Calculated properties

crystal; symmetry; theory; Ni 3d PDOS at E_F (states/eV/Ni atom); Rh 4d PDOS at E_F (states/eV/Rh atom); Pt 5d PDOS at E_F (states/eV/Pt atom)
NiRh6Pt; C2/m, no. 12; r2SCAN meta-GGA; 1.29; 1.26; 1.01